{"compound": "monoclinic Al3N7Sc4", "space_group": "#12", "method": "PBEsol", "hole conductivity effective mass (directional harmonic mean) [m_0]": 0.436}
{"compound": "rhombohedral Al2O6PbZr", "space_group": "#155", "method": "r²SCAN", "hole conductivity effective mass (directional harmonic mean) [m_0]": 1.315}
{"compound": "monoclinic ordered Ga0.625Al0.375N", "space_group": "#8", "system": "+2.4% biaxial strain in the (001) plane", "method": "RPBE", "hole conductivity effective mass (directional harmonic mean) [m_0]": 0.491}
{"compound": "tetragonal Br2Ca4NSb", "space_group": "#119", "system": "at 4 GPa", "method": "GLLB-SC", "remark": "doubtful", "hole conductivity effective mass (directional harmonic mean) [m_0]": 0.907}
{"compound": "GeZr2O6", "space_group": "C222", "method": "PBEsol", "remark": "doubtful", "hole conductivity effective mass (directional harmonic mean) [m_0]": 3.211}
{"compound": "cubic CaO6Pb2W", "space_group": "#225", "method": "LDA", "remark": "doubtful", "hole conductivity effective mass (directional harmonic mean) [m_0]": 1.858}
{"compound": "tetragonal BaO6SrZr2", "space_group": "#123", "system": "at 4.5 GPa", "method": "TPSS", "remark": "doubtful", "hole conductivity effective mass (directional harmonic mean) [m_0]": 1.240}
{"compound": "tetragonal HfO8TiZr2", "space_group": "#121", "system": "-1.5% uniaxial strain along [001]", "method": "PBE", "remark": "doubtful", "hole conductivity effective mass (directional harmonic mean) [m_0]": 1.680}
{"compound": "orthorhombic Pb3Se2Te", "space_group": "#71", "system": "-2.4% uniaxial strain along [010]", "method": "PBE", "hole conductivity effective mass (directional harmonic mean) [m_0]": 0.117, "E(ε) − E(0) [meV/atom]": 6.891, "uniaxial stress (+ tensile, − compressive) [GPa]": -3.011}
{"compound": "Ag2SeBr6", "space_group": "Fm-3m", "method": "SCAN", "hole conductivity effective mass (directional harmonic mean) [m_0]": 1.064}
{"compound": "monoclinic Cl8Cs4HgZn", "space_group": "#6", "method": "r2SCAN+rVV10", "remark": "doubtful", "hole conductivity effective mass (directional harmonic mean) [m_0]": 1.326}
{"compound": "SnWO5", "space_group": "Pm", "method": "rSCAN", "remark": "doubtful", "hole conductivity effective mass (directional harmonic mean) [m_0]": 2.127}
{"compound": "trigonal HfMgO6Sc2", "space_group": "#164", "method": "PBEsol", "hole conductivity effective mass (directional harmonic mean) [m_0]": 5.502}
{"compound": "rhombohedral Al3As3In2P2", "space_group": "#160", "method": "optB86b-vdW", "hole conductivity effective mass (directional harmonic mean) [m_0]": 0.222}
{"compound": "rhombohedral ordered OsGe0.25Si0.75", "space_group": "#146", "system": "-1.5% biaxial strain in the (11-20) plane", "method": "PBEsol", "remark": "doubtful", "hole conductivity effective mass (directional harmonic mean) [m_0]": 1.292}
{"compound": "tetragonal Mg2N2Sr", "space_group": "#99", "method": "LDA", "remark": "doubtful", "hole conductivity effective mass (directional harmonic mean) [m_0]": 1.154}